DFT results

With r2SCAN+rVV10, we obtain for Ca5GeAs2 (space group Ama2) a ΔH<sub>f</sub> of -1.12 eV/atom.
Calculations on cubic Rb<sub>3</sub>Bi (space group Fm-3m) with DFT (r2SCAN) yield a ΔH<sub>f</sub> of -0.46 eV/atom.
With PBE+D3, we obtain for SbCl<sub>5</sub> (space group P6<sub>3</sub>/mmc) a ΔH<sub>f</sub> of -0.76 eV/atom.
Calculations on Co<sub>3</sub>Ni<sub>2</sub>Zn (space group C2/m) with r2SCAN+rVV10 yield a ΔH<sub>f</sub> of 0.01 eV/atom.
With DFT (r2SCAN), we obtain for RbBaTl<sub>4</sub> (space group P6/mmm) a ΔH<sub>f</sub> of -0.31 eV/atom.
Calculations on CsMoCl<sub>4</sub> (space group Amm2) with r2SCAN+U yield a ΔH<sub>f</sub> of -1.57 eV/atom.
With DFT (r2SCAN), we obtain for Sr<sub>2</sub>YTaO<sub>6</sub> (space group C2/m) (NSP calculation) a ΔH<sub>f</sub> of -3.46 eV/atom.
With r2SCAN+D4, we obtain for LiAuCl<sub>2</sub> (space group P6<sub>3</sub>/mmc) a ΔH<sub>f</sub> of -1.20 eV/atom.
Calculations on TiCoH<sub>6</sub> (space group F-43m) with DFT (r2SCAN) yield a ΔH<sub>f</sub> of -0.12 eV/atom.
Calculations on willemite-II Si<sub>3</sub>N<sub>4</sub> with DFT-PBE yield a ΔH<sub>f</sub> of -0.96 eV/atom. As measured, Si3N4 (β, P63) has a formation enthalpy of -852 kJ/mol.
With DFT (r2SCAN), we obtain for BaPd<sub>3</sub>Ga<sub>2</sub> (space group P6/mmm) a ΔH<sub>f</sub> of -0.77 eV/atom.
With DFT (r2SCAN), we obtain for Co<sub>5</sub>Pt (space group P-62m) a ΔH<sub>f</sub> of -0.03 eV/atom.
With r2SCAN+rVV10, we obtain for NiBO<sub>3</sub> (space group R-3c) a ΔH<sub>f</sub> of -1.82 eV/atom.
With DFT (r2SCAN), we obtain for KTl2YF6 (space group Fm-3m) a ΔH<sub>f</sub> of -3.07 eV/atom.
Calculations on ZnCrSe<sub>2</sub> (space group I-42d) with DFT-PBE yield a ΔH<sub>f</sub> of -0.39 eV/atom.
With DFT (r2SCAN), we obtain for ordered GeSe<sub>0.5</sub>S<sub>0.5</sub> (space group P2<sub>1</sub>/m) a ΔH<sub>f</sub> of -0.22 eV/atom.
Calculations on Fe3Sb2 (space group P-6m2) with DFT (r2SCAN) yield a ΔH<sub>f</sub> of 0.18 eV/atom.
Calculations on LaCuSi (space group P6<sub>3</sub>/mmc) with DFT-PBE yield a ΔH<sub>f</sub> of -0.62 eV/atom.
With DFT (r2SCAN), we obtain for EuAuGe (space group R32) a ΔH<sub>f</sub> of -0.81 eV/atom.
With DFT (r2SCAN), we obtain for NaBaN (space group P4/mmm) a ΔH<sub>f</sub> of -0.09 eV/atom.
Calculations on KNi<sub>4</sub>F<sub>12</sub> (space group R3) with r2SCAN+U yield a ΔH<sub>f</sub> of -2.12 eV/atom.
Calculations on Mn<sub>2</sub>CuBe<sub>6</sub> (space group P-3m1) (NSP calculation) with DFT (r2SCAN) yield a ΔH<sub>f</sub> of -0.04 eV/atom.
With DFT (r2SCAN), we obtain for U<sub>3</sub>ON<sub>2</sub> (space group C2/m) a ΔH<sub>f</sub> of -1.90 eV/atom.
Calculations on Ca3Ge2P4 (space group P21/c) with DFT (r2SCAN) yield a ΔH<sub>f</sub> of -0.94 eV/atom.
Calculations on LiMgSbO<sub>4</sub> (space group Imma) with DFT (r2SCAN) yield a ΔH<sub>f</sub> of -2.17 eV/atom.
With hybrid DFT (HSE06), we obtain for Bi2Al4O9 (space group Pbam) a ΔH<sub>f</sub> of -2.50 eV/atom.
With r2SCAN+rVV10, we obtain for CdI2-type VI2 (space group P-3m1) a ΔH<sub>f</sub> of -0.85 eV/atom. In experiments on it, the formation enthalpy is -262 kJ/mol (298 K).
With DFT (r2SCAN), we obtain for NpBe<sub>2</sub>Si<sub>2</sub> (space group C2/m) a ΔH<sub>f</sub> of -0.33 eV/atom.
Calculations on LaCu (space group Pm-3m) with DFT (r2SCAN) yield a ΔH<sub>f</sub> of -0.11 eV/atom.
With r2SCAN+U, we obtain for LiV<sub>2</sub>F<sub>6</sub> (space group P-31c) a ΔH<sub>f</sub> of -3.15 eV/atom.
With HSEsol, we obtain for TlAlTe<sub>2</sub> (space group I4/mcm) a ΔH<sub>f</sub> of -0.54 eV/atom.
Calculations on Ba2LuWO6 (space group Fm-3m) with DFT (r2SCAN) yield a ΔH<sub>f</sub> of -3.13 eV/atom.